Simulation summary

TiSn₂S₂Se₄ (No. 12), ultrathin sheet, 2 layers thick | HSE06+D3 | cleavage energy 0.24 J/m2
quaternary Heusler MnRhCoSn, (110) face, 8.6-Å-thick slab | DFT-LDA (remark: doubtful: it includes the strain energy of another functional's geometry) | surface energy 2.05 J/m2